Simulation summary

Interstitial F neighboring a Be atom occupying a Ga lattice site in GaN (charge -1, Cs symmetry, local vibrational mode: the 2nd highest of 7) was studied in PBEsol at r²SCAN's lattice (remark: may lie within the host's longitudinal optical band), where its vibrational frequency in the harmonic approximation equals 752 cm⁻¹.
The band of the O-H stretch of weakly hydrogen-bonded OH bonded to Si (one mode per cell) at the reacting site before the step Si-O-H* + HfCl4 → Si-O-HfCl3* + HCl (earlier: SiCl4 binds at O-H and loses Cl as HCl, then H2O replaces the grafted group's Cl with OH, releasing HCl (three times)) on (101) surface of α-cristobalite SiO2 with 4.9 Q³ silanols/nm² (in-plane cell area of 1.6 nm²) was studied in rev-vdW-DF2 (remark: such values missed their lab check in r2SCAN+rVV10), where its vibrational frequency in the harmonic approximation equals 3616 cm⁻¹.
Interstitial H neighboring an O vacancy defect in ferroelectric orthorhombic HfO2 (charge -1, at a 4-fold site of O, C1 symmetry, local vibrational mode: the highest of 3) was studied in PBEsol at r²SCAN's lattice, where its vibrational frequency in the harmonic approximation equals 1642 cm⁻¹.
Within DFT (PBEsol), the band of the bend of NH bonded to Hf and Si (one mode per cell) at the reacting site before the step N-Hf(NH2)(NEtMe)2* + NH3 → N-Hf(NH2)2(NEtMe)* + HNEtMe (earlier: Hf(NEtMe)4 binds at N-H and loses NEtMe as HNEtMe, then NH3 replaces the grafted group's NEtMe with NH2, releasing HNEtMe) on (0001)-oriented β-Si3N4 with 6.0 NH2 and 6.0 NH surface species per nm² (in-plane cell area of 1.5 nm²) (remark: such values missed their lab check in r2SCAN+rVV10) is found to have a vibrational frequency in the harmonic approximation of 939 cm⁻¹.